Calculated properties

With harmonic transition-state theory on RPBE//rev-vdW-DF2, we obtain for the reaction Ni(CH2CHCH2)(Cp)* → Ni(Cp)* + CH2CHCH2* on Ni/Si-terminated NiSi(111) precovered with 3.5 CH3 per nm² (1.16 nm² cell) (remark: the layer rearranges into a higher form than its reference, and a lower one may exist; DFT didn't follow the whole path; may be too fast, as any rise to the separated fragments isn't counted; the reactant is unbound in this method, so this means little) a 200 °C forward rate constant, log10(k/s⁻¹) of 7.8, a 300 °C forward rate constant, log10(k/s⁻¹) of 8.8 and a 400 °C forward rate constant, log10(k/s⁻¹) of 9.5. With rev-vdW-DF2, we obtain for solid Cu(C10H12NO)2 (C10H12NO has SMILES CC(C)N=c1cccccc1[O-]) (molecular crystal, space group P41212, 4 formula units per primitive cell) (remark: this method missed its lab check on differences between like compounds; probably too high, as the crystal has no thermal expansion or disorder) a S_gas − S_solid at 298 K and 1 bar of 253 J/(mol K).